When the reaction CCCHCHCC* → CCHCHCC* + C* on Mo(110) is calculated with r2SCAN+rVV10//rev-vdW-DF2 (remark: not checked against measurements), the reaction energy (each species adsorbed separately) is -0.19 eV.
When the reaction RuO4 → RuO3* + O* at a full inhibitor layer of butyl(dimethylamino)dimethylsilane (bound by SiMe2(nBu)(NMe2) → SiC8H20N* + ½ H2; 1.9 per nm²), less one molecule per cell, on bare Ru(0001) (1.57 nm² cell) is calculated with optB88-vdW//r2SCAN+rVV10 (remark: not checked against measurements; its electronic state is in doubt), the reaction energy (from the separated reactants to the adsorbed products) is -4.92 eV.